Simulation summary

We ran AM05 on Nb2TiCN2 [No. 6] and found that its average DOS within approximately ±0.4 eV of the Fermi level is 0.462 states/eV per atom.

When Mn2CuCoSnGe [P-6m2] (1 + 1 superlattice) is calculated with DFT-LDA, the average DOS within approximately ±0.4 eV of the Fermi level is 0.720 states/eV per atom, the spin polarization around the Fermi energy is -30.05 % and the largest atomic spin magnetic moment is 3.465 μB.

When MgCu2Si [No. 194] is calculated with DFT (PBEsol), the average DOS within approximately ±0.4 eV of the Fermi level is 0.204 states/eV per atom.

When Pb2CSn [No. 186] is calculated with DFT (PBE), the average DOS within approximately ±0.4 eV of the Fermi level is 0.527 states/eV per atom.

When PdFeCoNi [No. 47] is calculated with DFT (PBEsol), the average DOS within approximately ±0.4 eV of the Fermi level is 0.819 states/eV per atom, the spin polarization around the Fermi energy is -62.75 % and the largest atomic spin magnetic moment is 2.942 μB.

When MnCoPt3Ni3 [No. 47] (periodic 2/2 multilayer) is calculated with DFT (PBE), the average DOS within approximately ±0.4 eV of the Fermi level is 1.124 states/eV per atom, the spin polarization around the Fermi energy is -29.88 % and the largest atomic spin magnetic moment is 3.404 μB.

We ran DFT (PBE) on CrB-type NiB and found that its average DOS within approximately ±0.4 eV of the Fermi level is 0.311 states/eV per atom.

We ran DFT (r2SCAN) on BaNi2As2 [No. 12] and found that its average DOS within approximately ±0.4 eV of the Fermi level is 0.646 states/eV per atom.

We ran SCAN on ZrSnS4 [No. 65] and found that its average DOS within approximately ±0.4 eV of the Fermi level is 0.071 states/eV per atom.

When AlGaNP [No. 6] (periodic 1/1 multilayer) is calculated with DFT-LDA, the average DOS within approximately ±0.4 eV of the Fermi level is 0.076 states/eV per atom.

We ran r2SCAN+D3(BJ) on hcp Cd [P63/mmc] and found that its average DOS within approximately ±0.4 eV of the Fermi level is 0.216 states/eV per atom.

We ran PW91 on V3Mn3SnPb [No. 187] (periodic 1/1 multilayer) and found that its average DOS within approximately ±0.4 eV of the Fermi level is 0.856 states/eV per atom, its spin polarization around the Fermi energy is 19.71 % and its largest atomic spin magnetic moment is 1.313 μB.

When InAlNAs [Pmm2] is calculated with DFT (PBE), the average DOS within approximately ±0.4 eV of the Fermi level is 0.261 states/eV per atom.

When IrCoSi2 [No. 26] is calculated with DFT (PBEsol), the average DOS within approximately ±0.4 eV of the Fermi level is 0.427 states/eV per atom.

When AgPd [No. 156] (periodic 2/2 multilayer) is calculated with DFT-LDA (remark: doubtful), the average DOS within approximately ±0.4 eV of the Fermi level is 0.745 states/eV per atom.

We ran DFT-LDA on Ir2Au3 [Immm] and found that its average DOS within approximately ±0.4 eV of the Fermi level is 1.146 states/eV per atom.

When SnP [P-3m1] is calculated with revTPSS, the average DOS within approximately ±0.4 eV of the Fermi level is 0.227 states/eV per atom.

When TaSnC2 [No. 156] (periodic 2/2 multilayer) is calculated with SCAN, the average DOS within approximately ±0.4 eV of the Fermi level is 0.209 states/eV per atom.

When CoNiCu2Al4 [No. 123] (periodic 1/1 multilayer) is calculated with DFT (PBE), the average DOS within approximately ±0.4 eV of the Fermi level is 0.308 states/eV per atom, the spin polarization around the Fermi energy is -1.58 % and the largest atomic spin magnetic moment is 0.541 μB.

We ran PBE+D3(BJ) on Hf2S2TeSe [No. 156] (periodic 2/2 multilayer) and found that its average DOS within approximately ±0.4 eV of the Fermi level is 0.169 states/eV per atom.

We ran LDA (VWN) on MnCoAs2P2 [P2/m] (1 + 1 superlattice) and found that its average DOS within approximately ±0.4 eV of the Fermi level is 0.467 states/eV per atom, its spin polarization around the Fermi energy is -30.65 % and its largest atomic spin magnetic moment is 0.509 μB.

When ZrCrN2 [No. 123] is calculated with DFT (PBEsol), the average DOS within approximately ±0.4 eV of the Fermi level is 0.384 states/eV per atom, the spin polarization around the Fermi energy is 27.17 % and the largest atomic spin magnetic moment is 2.613 μB.

When ThBi3 [Pm-3m] is calculated with DFT (PBEsol), the average DOS within approximately ±0.4 eV of the Fermi level is 0.513 states/eV per atom and the max. Γ phonon freq. (computed cell) is 100.7 cm^-1.

When ZrN [P63/mmc] is calculated with DFT (PBEsol), the average DOS within approximately ±0.4 eV of the Fermi level is 0.288 states/eV per atom.